Task: estimate the r2SCAN+rVV10 shifted to the HSE06 gap result for Cs2HfCl4F2 [C2/m].
Answer: onset of direct absorption at 1 per μm 5.97 eV, computed onset above band gap 0.19 eV, onset of direct absorption at 10 per μm 6.04 eV, direct absorption at 589 nm 0.00 per μm and efficiency of an ideal solar cell 0.5 μm thick by direct absorption 0.0 %

Q: What does r2SCAN+rVV10 shifted to the HSE06 gap give for Br₄CaMg [No. 10]?
A: The onset of direct absorption at 1 per μm is 5.41 eV, the computed onset above band gap is 0.17 eV, the onset of direct absorption at 10 per μm is 6.20 eV, the direct absorption at 589 nm is 0.00 per μm and the efficiency of an ideal solar cell 0.5 μm thick by direct absorption is 0.0 %.

Q: What does r2SCAN+U+rVV10 shifted to the HSE06 gap give for H₁₀NiO₁₆P₄ [No. 2]?
A: The onset of direct absorption at 1 per μm is 6.28 eV, the computed onset above band gap is 0.18 eV, the onset of direct absorption at 10 per μm is 9.21 eV, the direct absorption at 589 nm is 0.00 per μm and the efficiency of an ideal solar cell 0.5 μm thick by direct absorption is 0.0 %.

Task: estimate the r2SCAN+rVV10 shifted to the HSE06 gap result for ErN₃O₉ [No. 14] (remark: 4f levels left out).
Answer: onset of direct absorption at 1 per μm 5.52 eV, computed onset above band gap 0.17 eV, onset of direct absorption at 10 per μm 6.15 eV, direct absorption at 589 nm 0.00 per μm and efficiency of an ideal solar cell 0.5 μm thick by direct absorption 0.0 %

Q: What does r2SCAN+rVV10 shifted to the HSE06 gap give for Cl₁₀EuSr₄ [No. 139]?
A: The onset of direct absorption at 1 per μm is 4.05 eV, the computed onset above band gap is 0.19 eV, the onset of direct absorption at 10 per μm is 8.83 eV, the direct absorption at 589 nm is 0.00 per μm and the efficiency of an ideal solar cell 0.5 μm thick by direct absorption is 0.0 %.

Q: What does r2SCAN+rVV10 shifted to the HSE06 gap give for Li₂Nb₄O₁₁ [No. 12]?
A: The onset of direct absorption at 1 per μm is 4.30 eV, the computed onset above band gap is 0.17 eV, the onset of direct absorption at 10 per μm is 4.94 eV, the direct absorption at 589 nm is 0.00 per μm and the efficiency of an ideal solar cell 0.5 μm thick by direct absorption is 0.0 %.

Q: What does r2SCAN+rVV10 shifted to the HSE06 gap give for C26H32N2O13 [C2]?
A: The onset of direct absorption at 1 per μm is 4.57 eV, the computed onset above band gap is 0.00 eV, the onset of direct absorption at 10 per μm is 4.64 eV, the direct absorption at 589 nm is 0.00 per μm and the efficiency of an ideal solar cell 0.5 μm thick by direct absorption is 0.0 %.

Task: estimate the r2SCAN+U shifted to the HSE06 gap result for Rb2Cr2O(AsO4)2 [Pnma].
Answer: onset of direct absorption at 1 per μm 4.63 eV, computed onset above band gap 0.74 eV, onset of direct absorption at 10 per μm 5.83 eV, direct absorption at 589 nm 0.00 per μm and efficiency of an ideal solar cell 0.5 μm thick by direct absorption 0.0 %

Q: What does r2SCAN shifted to the HSE06 gap give for Cs₂F₆LaRb [No. 14]?
A: The onset of direct absorption at 1 per μm is 8.57 eV, the computed onset above band gap is 0.42 eV, the onset of direct absorption at 10 per μm is 9.23 eV, the direct absorption at 589 nm is 0.00 per μm and the efficiency of an ideal solar cell 0.5 μm thick by direct absorption is 0.0 %.

Task: estimate the r2SCAN shifted to the HSE06 gap result for rossite CaV₂O₆·4H₂O.
Answer: onset of direct absorption at 1 per μm 4.72 eV, computed onset above band gap 0.14 eV, onset of direct absorption at 10 per μm 4.73 eV, direct absorption at 589 nm 0.00 per μm and efficiency of an ideal solar cell 0.5 μm thick by direct absorption 0.0 %

Task: estimate the r2SCAN+rVV10 shifted to the HSE06 gap result for C₁₀H₁₄N₂NiO₆ [No. 4].
Answer: onset of direct absorption at 1 per μm 4.20 eV, computed onset above band gap 0.05 eV, onset of direct absorption at 10 per μm 4.74 eV, direct absorption at 589 nm 0.00 per μm and efficiency of an ideal solar cell 0.5 μm thick by direct absorption 0.0 %

Q: What does r2SCAN shifted to the HSE06 gap with spin–orbit coupling give for laurionite (lead hydroxychloride)?
A: The onset of direct absorption at 1 per μm is 4.15 eV, the computed onset above band gap is 0.04 eV, the onset of direct absorption at 10 per μm is 4.54 eV, the direct absorption at 589 nm is 0.00 per μm and the efficiency of an ideal solar cell 0.5 μm thick by direct absorption is 0.0 %.